DFT results

Crystal  Symmetry  System  Theory  Remark  Result
gaseous Ru(cod)(CO)3  -  name: tricarbonyl(1,5-cyclooctadiene)ruthenium  binary-encounter-Bethe (BEB) theory on Hartree-Fock orbitals with an ωB97M-V threshold  not checked against measurements; Hartree-Fock's electronic state may differ from DFT's  total electron-impact ionization cross section Q$_{ion}$(8 eV) 0.0957 Å²; total electron-impact ionization cross section Q$_{ion}$(10 eV) 0.640 Å²; total electron-impact ionization cross section Q$_{ion}$(12 eV) 1.67 Å²; total electron-impact ionization cross section Q$_{ion}$(15 eV) 4.09 Å²; total electron-impact ionization cross section Q$_{ion}$(20 eV) 9.62 Å²; total electron-impact ionization cross section Q$_{ion}$(30 eV) 19.4 Å²
GaEt3 adsorbed on 4H-SiC(0001), with one OH on each top Si atom  -  coverage 1.02 per nm², intact  rev-vdW-DF2//r2SCAN+rVV10  not checked against measurements; an idealized termination  energy of adsorption, negative when adsorption is favorable -0.63 eV
clean Si(001)-2×1  -  reaction SnH4(g) → SnH3* + H* (dissociative adsorption) at neighbouring atoms of two dimers in one row (bare Ge and bare Ge), 2.36 nm² cell  rev-vdW-DF2//r2SCAN+rVV10  not checked against measurements  energy of adsorption before reaction, with negative values for bound states -0.49 eV
a free-standing (110) film of 12 cation layers cut from cubic (Fm-3m) HfO2  -  bare, held to its symmetry  r2SCAN+rVV10  not checked against measurements; keeps its phase only while its symmetry is held  effective coordination number (ECoN) of cation layer 1, counted from the surface (average of the two surfaces) 5.8; effective coordination number (ECoN) of cation layer 2, counted from the surface (average of the two surfaces) 7.6; effective coordination number (ECoN) of cation layer 3, counted from the surface (average of the two surfaces) 7.9; effective coordination number (ECoN) of cation layer 4, counted from the surface (average of the two surfaces) 8.0; effective coordination number (ECoN) of cation layer 5, counted from the surface (average of the two surfaces) 8.0; effective coordination number (ECoN) of cation layer 6, counted from the surface (average of the two surfaces) 8.0
Si(OSiH$_{3}$)(OH)$_{2}$–CH$_{3}$ + H$_{3}$O⁺(aq) (Si–C acid hydrolysis, low-k OSG cluster model)  -  3 further explicit waters, etchant at 1 mol/L, dissociative path  ωB97M-V/C-PCM//B3LYP-D4  this method missed its lab check; probably too high, as the hydronium must stay beside the bond  ΔG$_{RC}$ relative to isolated reactants (T = 25 °C) 32.4 kJ mol⁻¹; Gibbs energy of the first transition state relative to the separated reactants (Si-C breaks and H transfer, 25 °C) 174.2 kJ/mol; G(intermediate) − G(separated reactants) at 25 °C (bond cleaved, no new bond in its place) 146.4 kJ mol⁻¹; Gibbs energy ΔG of the post-reactive complex relative to the reactants at infinite separation (25 °C) -41.3 kJ mol⁻¹
Ga dangling bond (backed by two As and one O) with Si in place of the Ga near the interface of Al2O3 on cation-terminated In0.5Ga0.5As(001)  -  0.4 Å into the In0.5Ga0.5As from interface 1, the upper cation-terminated (001) face of In0.5Ga0.5As against Al2O3  HSE  one site in one model  total spin magnetization in charge state 0 0.00 μB; shortest bond length of the Si atom, to O, charge state 0 1.699 angstrom; IAO charge of the Si atom, charge state 0 0.54 e
Lu-doped wurtzite GaN with Lu on 33.3% of cation sites  -  (0001) film at -2% biaxial strain, one quasi-random Ga32Lu16N48 cell  HSE06 on r2SCAN+rVV10 geometries  this method missed its lab check  calculated energy gap (counting any defect levels) 3.39 eV
gas-phase reaction ZrF4(SMe2) → ZrF4 + Me2S  -  -  a collision-limit estimate on ωB97M(2)//PBE0-D3(BJ)  not checked against measurements  log10(k∞,max/s⁻¹) at 200 °C 9.6; log10(k∞,max/s⁻¹) at 300 °C 11.0; log10(k∞,max/s⁻¹) at 400 °C 11.9
4H-SiC (P63mc) doped with phosphorus to 1.0×10²¹ cm⁻³ (2.08% of the carbon sites)  -  periodic array of neutral dopants, site beside 4 Si (hexagonal), at the undoped r2SCAN lattice, site symmetry 3m, no spin-orbit coupling  HSE06 on r2SCAN geometries  not checked against measurements; another form is close in energy, and other methods may prefer it  Fermi energy measured from the bottom of the conduction band for rigid filling of the undoped host bands with as many electrons 0.329 eV; N(E$_{F}$) of the undoped host with rigid bands filled to the same electron concentration 6.5e+21 per eV per cm³
a-InGaZnO$_{4}$  -  12 non-hydroxyl O atoms (those within 4 Å of the defect) at interstitial H (charge +1; as a hydroxyl; nearest metals Ga at 2.4 Å, Zn at 2.5 Å, In at 2.7 Å, Ga at 2.8 Å and In at 3.1 Å)  r²SCAN  not checked against measurements; a learned potential made the glass; without the cell's charged background, about 0.2 eV higher per unit of positive charge  average initial-state O 1s core-level binding energy shift relative to the same atoms in the defect-free structure 0.17 eV
reaction Mo(acac)* + O* → Mo(CH3C(O)CHC(CH2)O)* + OH* on Mo(111)  -  acac: acetylacetonate  RPBE//rev-vdW-DF2  this method puts whole depositions too far uphill  reaction energy at infinite separation of the adsorbed species 0.03 eV
a-InGaZnO (In:Ga:Zn = 2:1:1)  -  O atom (neighbours Ga at 2.03 Å (which has 5 O), In at 2.03 Å (4 O), In at 2.14 Å (5 O), In at 2.39 Å (7 O); 2.75 Å from the defect) at an O vacancy (charge +2; the missing O was bonded to 3 In and 1 Zn; nearest metals In at 2.4 Å, Zn at 2.5 Å, In at 2.6 Å, In at 2.6 Å and In at 3.4 Å), 1 eV broadening, energy scale calibrated to ZnO's measured peak  LAK with a full core hole on r2SCAN geometries  not checked against measurements; a learned potential made the glass  peak absorption cross section at the oxygen K edge (1st peak out of 3) 0.66 Mb; O K-edge XAS intensity at the top of peak 2 of 3 (as a cross section) 0.73 Mb; O K-edge absorption cross section at the 3rd of 3 peaks 0.76 Mb
HfCp(NMe2)3 adsorbed on bare Pt(111)  -  coverage 0.94 per nm², intact  r2SCAN+rVV10  -  surface preparation energy (distortion to the adsorption geometry) 1.06 eV; adsorbate distortion energy 1.93 eV; adsorbate-surface interaction energy E$_{int}$ at the adsorbed geometry -6.28 eV; E$_{ads}$,nl (nonlocal dispersion part of the adsorption energy) -1.50 eV
wurtzite GaN  P6$_{3}$mc  gallium–nitrogen divacancy (V$_{Ga}$–V$_{N}$), net spin 2 μB at charge +2 and 1 μB at charge +1  HISS  such barriers missed their lab check, and real ones can be far lower  electron capture barrier from Marcus theory (initial charge state +2) 1.52 eV; Marcus activation energy for hole capture by the defect in charge state +1 0.09 eV
(0001)-oriented LaF$_{3}$ surface  -  reaction La* + 3 F* + 3 C2H6(g) → La vacancy + La(C2H5)3(g) + 3 HF(g) at a top La atom (originally bonded to 9 F), 1.33 nm² cell  HSE06-D3(BJ)//r2SCAN+rVV10  r2SCAN+rVV10 missed its lab check on which materials etch  overall reaction energy, normalised to the number of atoms removed 13.91 eV
BHBr* dissociation to BH* + Br* at the (110) surface of tungsten  -  -  harmonic transition-state theory on r2SCAN+rVV10//rev-vdW-DF2  the same calculation in rev-vdW-DF2 missed its lab check on barriers  log10 of the forward rate coefficient in s⁻¹ at 200 °C 10.8; log10 of the forward rate coefficient in s⁻¹ at 300 °C 11.1; log10 of the forward rate coefficient in s⁻¹ at 400 °C 11.3; log10 of the reverse rate constant in s⁻¹ at 300 °C, per site at unit coverages 2.4